C4H12Br4CuN2 (C2/c), P = 9 GPa
functional: DFT (LDA)
net magnetization: 0.04 Bohr magnetons per atom

CoPt2In3 intermetallic (P-3m1)
functional: DFT (r2SCAN)
net magnetization: 0.29 Bohr magnetons per atom

VTiNbS6 (vanadium titanium niobium sulfide) (Cm), -2.25% strain applied along the [010] axis
functional: DFT (LDA)
net magnetization: 0.00 Bohr magnetons per atom

UAuC2 (P4/nmm)
functional: PBEsol+SOC
net magnetization: 0.28 Bohr magnetons per atom

NbVI6 (P-31m), +1.5% uniaxial strain along [11-20], other dimensions held
functional: r²SCAN+D3(BJ)
net magnetization: 0.25 Bohr magnetons per atom

Co2Pt2PdNi intermetallic (P4mm), under biaxial strain of -1.5% in the (001) plane
functional: PBEsol+SOC
net magnetization: 0.88 Bohr magnetons per atom

YbFe2O4 (ytterbium iron oxide) (R-3m)
functional: rev-vdW-DF2
remark: 4f moments left out
net magnetization: 1.15 Bohr magnetons per atom

Ba2RuFeO6 (barium ruthenium iron oxide) (Fm-3m), +0.75% strain applied along the [111] axis
functional: DFT (r2SCAN)
net magnetization: 0.80 Bohr magnetons per atom